Simulation summary

crystal, system, method, remark, out-of-plane electric field E_film (negative if opposed to the polarization P) [MV/cm]
short-circuited RuAl(110)/Hf₀.₅Zr₀.₅O₂(001)/RuAl(110) capacitor with a ferroelectric Pca2_1 film, "8 cation planes thick, ordered alloy, CsCl-type RuAl strained to fit the film, abrupt single-domain model, polarization counted from cubic fluorite, with 1 O removed for each outermost cation at its top interface, polarized toward the top interface", LDA on r2SCAN+rVV10 geometries, not checked against measurements; a band edge may be pinned at the Fermi level, -5.1
a shorted capacitor of tetragonal (P4mm) PbTiO3 (001) between Au(001) electrodes, "17 cation planes thick, ending in TiO2, fcc Au strained to fit the film, abrupt single-domain model", PBEsol on r2SCAN+rVV10 geometries, "not checked against measurements; the electrode is strained by up to 5.7%; sensitive to the k-mesh; a band edge is near the Fermi level in r2SCAN+rVV10, so carriers may spill into the film", -2.6
"w-Al₀.₆₇Sc₀.₃₃N(0001) capacitor (Mo(110) electrodes, shorted, V = 0)", "8 cation planes thick, ordered alloy with zigzag chains of the rarer cation, bcc Mo strained to fit the film, abrupt single-domain model, with Ru in place of the metal of the electrode's first plane at its top interface, polarized toward the top interface", RPBE on r2SCAN+rVV10 geometries, not checked against measurements; an electrode reconstructed, 1.5
a shorted capacitor of polar (Pca21) Hf0.5Zr0.5O2 (001) between Mo(110) electrodes, "8 cation planes thick, ordered alloy, bcc Mo strained to fit the film, abrupt single-domain model, polarization counted from cubic fluorite, with Ti in place of all the outermost cations at its top interface, polarized toward the top interface", PBEsol on r2SCAN+rVV10 geometries, not checked against measurements, 2.8
ferroelectric Pca2_1 ZrO₂(001) film sandwiched between N-terminated WN(0001) electrodes under short-circuit conditions, "film: 8 cation layers, single domain, electrodes: NiAs-type WN strained to film, interfaces: abrupt, polarization reference: cubic fluorite", r2SCAN+rVV10, not checked against measurements; the electrode is strained by up to 6.8%; an electrode reconstructed, 11.9
short-circuited TaN(110)/Hf₀.₅Zr₀.₅O₂(001)/TaN(110) capacitor with a ferroelectric Pca2_1 film, "8 cation layers, ordered alloy, rock-salt TaN strained to match the film, abrupt interfaces, single domain, polarization referenced to cubic fluorite", RPBE on r2SCAN+rVV10 geometries, not checked against measurements, -4.1
"w-Al₀.₆₇Sc₀.₃₃N(0001) capacitor (W(110) electrodes, shorted, V = 0)", "8 cation planes thick, ordered alloy with zigzag chains of the rarer cation, bcc W strained to fit the film, abrupt single-domain model, with 1 N added for each outermost cation at its top interface, polarized toward the top interface", LDA on r2SCAN+rVV10 geometries, not checked against measurements, 4.8
WN(0001)/w-Ga₀.₆₇Sc₀.₃₃N(0001)/WN(0001) junction in short circuit with W termination of both electrodes, "8 cation monolayers, ordered supercell with zigzag chains of the less abundant cation, NiAs-type WN strained to match the film in-plane, single-domain", PBEsol on r2SCAN+rVV10 geometries, not checked against measurements; an interface reacted, -0.1